## Ga5Ge2 (gallium germanide) in Pbca
r2SCAN results
E_f: 0.0 eV/atom